First-principles data

non-crystalline InGaZnO$_{4}$ formed by cooling at 3 kelvin per picosecond, Zn atom (bonded to 4 O at 1.89 to 2.06 Å), pristine structure from quench run 1 | LAK on r2SCAN geometries (remark: such values missed their lab check; a learned potential made the glass) | ⁶⁷Zn NQCC (C_Q) -23.8 MHz
amorphous mixed oxide of indium, gallium and zinc in the atomic proportions 1:1:2, Zn atom (bonded to 4 O; 3.69 Å from the defect) at an O vacancy (charge 0; the missing O was bonded to 2 Ga and 1 Zn; nearest metals Ga at 1.5 Å, Ga at 1.8 Å, Ga at 3.2 Å, Zn at 3.3 Å and Zn at 3.4 Å) | DFT-r2SCAN (remark: such values missed their lab check; a learned potential made the glass; includes a lasting rearrangement of the glass) | ⁶⁷Zn NQCC (C_Q) -18.0 MHz | quadrupolar asymmetry 0.37